Compound  Symmetry  Theory  Rigidity modulus [GPa]  Young modulus [GPa]  ν  Density [g cm⁻³]  Bulk modulus B [GPa]  Universal anisotropy index A^U
YPd3Sn2  P63/mmc  r²SCAN  38.3  104  0.35  9.25  116  0.12
Ti4Zn3Ga  Pmmm  r²SCAN  68.4  172  0.26  6.15  117  1.3
tetragonal Sc2Hf2Sn2N  I4/mmm, no. 139  r²SCAN  46.0  121  0.31  8.12  107  0.91
trigonal BaInMoF6  P-3, no. 147  r²SCAN+U  11.6  30.9  0.33  4.82  19.4  2.7
orthorhombic Sn3BiAs4  Cmmm, no. 65  r²SCAN+rVV10  39.4  100  0.27  7.41  73.6  1.0
monoclinic Au8In3Sn  Cm, no. 8  r²SCAN  11.8  33.8  0.43  13.1  79.8  3.4
triclinic In2CrF6  P-1, no. 2  r²SCAN+U  18.4  46.6  0.27  4.79  31.2  1.4
monoclinic Y4SbAsSe2  P2/m, no. 10  r²SCAN+rVV10  49.0  122  0.24  5.81  78.2  1.0